At the r²SCAN+rVV10 shifted to the HSE06 gap level, Cs2KInBi2 (Ibam) shows a long-wavelength index of refraction of 3.00, an ion-clamped dielectric constant of 9.01, a refractive index n (λ = 589 nm) of 3.45, a long-wavelength refractive-index anisotropy of 0.222, an optical anisotropy Δn (589 nm) of 0.623 and a direct optical absorption onset E_onset at 1 μm⁻¹ of 1.03 eV.
According to r²SCAN+rVV10 shifted to the HSE06 gap, CsYMgS3 (Cmcm) has a long-wavelength index of refraction of 2.06, an ion-clamped dielectric constant of 4.26, a refractive index n (λ = 589 nm) of 2.14, a long-wavelength refractive-index anisotropy of 0.074, an optical anisotropy Δn (589 nm) of 0.090 and a νd of 19.